First-principles data

gas-phase reaction RuOF4 → RuOF3 + F / r2SCAN+rVV10//PBE0-D3(BJ) (remark: not checked against measurements) / reaction enthalpy at 298 K 331.8 kJ/mol